DFT results

1. cubic ReRhCoSi in F-43m: MACE-MPA-0 (machine-learned potential) heat of formation 0.15 eV/atom
2. tetragonal YRuIrSi2 in I-4m2: GGA-PBEsol heat of formation -1.07 eV/atom
3. triclinic Pb3Sn3Se2S4 in P1: BEEF-vdW heat of formation -0.50 eV/atom
4. hexagonal Y3CuSi2Al3 in P-62m: GGA-PBEsol heat of formation -0.69 eV/atom
5. tetragonal Pt2ZnAl in P4/mmm: r²SCAN heat of formation -0.84 eV/atom
6. ZrNbRu2 in P4/mmm: r²SCAN+SOC heat of formation -0.46 eV/atom
7. Ca3Zn2P4 in C2/m: r²SCAN heat of formation -1.02 eV/atom
8. Hg4CdSeTe4 in R3m: vdW-DF-cx heat of formation -0.12 eV/atom